Simulation summary

Bi2CdS4 [#122] by r2SCAN+rVV10 -> ρ_calc 6.03 g/cm3, ΔE vs. competing phases 67 meV/atom, E_coh 3.16 eV atom⁻¹